Task: estimate the r²SCAN+rVV10 result for Mo(CO)₆ adsorbed on an amorphous HfO₂ surface carrying 6.7 F per nm² (coverage 0.84 per nm², intact) (remark: one small patch, and a learned potential made the glass; the surface is metastable, as it has a lower form).
Answer: minimum O-Hf distance between adsorbate O and surface Hf 2.38 angstrom, largest adsorption-induced change in Mo-C bond length -0.057 angstrom and largest adsorption-induced change in C-O bond length 0.019 angstrom